SrSi2 [P6/mmm], on the lattice of SrGa2 by RPBE → D(E) averaged from about 0.2 eV below to about 0.2 eV above E$_{F}$ 0.600 states/eV per atom, average Fermi velocity 6.314 10⁵ m/s